Calculated properties

F-substituted Cl:Si(100)-(2×1) (5.1 F/nm² replacing Cl, originally one Cl per dimer atom), recoil ejection of SiF from the surface, one run with SiF recoiling as a unit at an initial 8.482 eV along the outward normal, bound to the surface by 3 Si–Si bonds, its Si starting 1.93 Å below the uppermost atom, 1.18 nm² supercell at 0 K by r2SCAN molecular dynamics -> normal kinetic energy of SiF at 9 fs 7.47 eV, normal kinetic energy of SiF at 18.85 fs 5.33 eV, normal kinetic energy of SiF at 30.7 fs 3.38 eV, normal kinetic energy of SiF at 45.44 fs 2.54 eV, normal kinetic energy of SiF at 61.2 fs 2.05 eV, normal kinetic energy of SiF at 80.99 fs 1.50 eV